r2SCAN predicts that MgHgSi$_2$P$_4$ (I-4) (temperature: 900, carriers: holes, doping: 19) has a mobility of holes at 900 K by AMSET along the second-best axis of 7 cm²/(V s), a share of polar phonons in the pure crystal's scattering of holes at 900 K of 87 %, a rate at which polar phonons scatter holes in the pure crystal at 900 K of 173.7 per ps, a mobility with 10¹⁹ holes per cm³ at 900 K by AMSET of 6 cm²/(V s), a conductivity with 10¹⁹ holes per cm³ at 900 K by AMSET of 10 S/cm and a peak power factor with holes at 900 K by AMSET along the best axis of 28.4 μW/(cm K²). r2SCAN gives La3Au3Sb4 (I-43d) (temperature: 900, carriers: holes, doping: 19) a mobility of holes at 900 K by AMSET along the second-best axis of 15 cm²/(V s), a share of polar phonons in the pure crystal's scattering of holes at 900 K of 93 %, a rate at which polar phonons scatter holes in the pure crystal at 900 K of 59.5 per ps, a mobility with 10¹⁹ holes per cm³ at 900 K by AMSET of 13 cm²/(V s), a conductivity with 10¹⁹ holes per cm³ at 900 K by AMSET of 24 S/cm and a peak power factor with holes at 900 K by AMSET along the best axis of 38.4 μW/(cm K²). r2SCAN gives CuZn$_2$GaTe$_4$ (I-42m) (temperature: 900, carriers: holes, doping: 19) a mobility of holes at 900 K by AMSET along the second-best axis of 28 cm²/(V s), a share of polar phonons in the pure crystal's scattering of holes at 900 K of 91 %, a rate at which polar phonons scatter holes in the pure crystal at 900 K of 91.9 per ps, a mobility with 10¹⁹ holes per cm³ at 900 K by AMSET of 25 cm²/(V s), a conductivity with 10¹⁹ holes per cm³ at 900 K by AMSET of 39 S/cm and a peak power factor with holes at 900 K by AMSET along the best axis of 22.2 μW/(cm K²). r2SCAN gives Sc$_4$C$_3$ (I-43d) (temperature: 900, carriers: holes, doping: 19) a mobility of holes at 900 K by AMSET along the second-best axis of 78 cm²/(V s), a share of polar phonons in the pure crystal's scattering of holes at 900 K of 98 %, a rate at which polar phonons scatter holes in the pure crystal at 900 K of 85.4 per ps, a mobility with 10¹⁹ holes per cm³ at 900 K by AMSET of 74 cm²/(V s), a conductivity with 10¹⁹ holes per cm³ at 900 K by AMSET of 118 S/cm and a peak power factor with holes at 900 K by AMSET along the best axis of 29.1 μW/(cm K²).